At the ωB97M(2) with measured sublimation enthalpies level, the reaction Mo(PhMe)2(g) + 14 O2(g) → Mo(s) + 14 CO2(g) + 8 H2(g) (remark: the same calculation in ωB97M-V missed its lab check) shows an enthalpy of reaction at 298 K of -58.22 eV.

At the ωB97M(2) with measured sublimation enthalpies level, the reaction Rh(C2H4)2Cp(g) + 9 O2(g) → Rh(s) + 9 CO2(g) + 13/2 H2(g) (remark: the same calculation in ωB97M-V missed its lab check) shows an enthalpy of reaction at 298 K of -38.10 eV.

At the ωB97M(2) with measured sublimation enthalpies level, the reaction IrF6(g) + 3 CH3CH(CH3)OH(g) → Ir(s) + 3 CH3C(CH2)OH(g) + 6 HF(g) (remark: the same calculation in ωB97M-V missed its lab check) shows an enthalpy of reaction at 298 K of -3.63 eV.

According to ωB97M(2) with measured sublimation enthalpies, the reaction Ru(EtCp)(dmpd)(g) + 4 CH3CH(CH3)OH(g) → Ru(s) + 4 CH3C(CH3)O(g) + 7 C2H4(g) (dmpd: 2,4-dimethylpentadienyl) (remark: the same calculation in ωB97M-V missed its lab check) has an enthalpy of reaction at 298 K of 5.44 eV.